hexagonal germanium carbide (GeC) (space group P6_3/mmc) by optB86b-vdW → atomic volume 17.9 A^3/atom
tetragonal ordered Sn0.125Si0.375Ge0.5 (space group P-4m2) by r2SCAN → energy per atom referenced to the I212121 atomic arrangement 7.077 meV/atom
Sc3AlN4 (space group I4/mmm), +0.5% biaxial strain in the (001) plane by PET-MAD-S 1.6 (machine-learned potential) → frequency of the lowest Γ-point optical mode (negative values denote imaginary frequencies) -62.33 cm⁻¹
β-germanium(IV) bromide, pressure: 2 GPa by LDA (remark: doubtful) → electron effective mass 0.90 m_0